Calculated properties

individual Fe atom on a free-standing 1H-WS2 monolayer in which O occupies one S site of the upper S plane, at the highest point of the minimum-energy path through the sheet
functional: r2SCAN+rVV10
remark: the path crosses beside the opening
E_def(sheet): 3.87 eV

one B atom on free-standing monolayer h-BN with a 21.8° tilt boundary of pentagons and heptagons, with B-B bonds, TS geometry for translocation, relaxed defect not the same on both sides, one termed the upper side
functional: r2SCAN+rVV10
remark: bonds of the sheet break open; the top is no saddle, but the path's highest minimum; changing places with one of the sheet's atoms may be far easier
sheet distortion energy ΔE_dist: 4.29 eV
total magnetic moment μ_tot (spin contribution): 1 μB

GaS monolayer, free-standing, with one top-side S point vacancy and one V atom, at the highest point of the minimum-energy path through the sheet
functional: r2SCAN+rVV10
E_def(sheet): 2.78 eV

one Re atom on free-standing monolayer 1H-MoSe2 with a vacancy of one Mo and all its six Se neighbours, at the transition state for passing through
functional: r2SCAN+rVV10
E_def(sheet): 2.11 eV

one V atom on free-standing monolayer 1H-WSe2 with O in place of one Se of the upper face, at the transition state for passing through
functional: r2SCAN+rVV10
remark: the path crosses beside the opening
E_def(sheet): 4.81 eV

one niobium atom on an unsupported 1T-phase SnS2 monolayer with one sulfur vacancy on the upper side, at the highest point of the minimum-energy path through the sheet
functional: r2SCAN+rVV10
E_def(sheet): 2.71 eV

one Si atom on free-standing monolayer h-BN with a single B vacancy whose 3 rim atoms are replaced by O, at the transition state for passing through
functional: r2SCAN+rVV10
remark: bonds of the sheet break open
sheet distortion energy ΔE_dist: 7.00 eV
total magnetic moment μ_tot (spin contribution): 0.00 μB